Computed values

CuAg₂TeS₃Cl (Cm)
functional: PBE+D3(BJ)
Cu₃TeS₃Cl–Ag₃TeS₃Cl mixing energy (R3m endmembers as reference): -3.971 meV/atom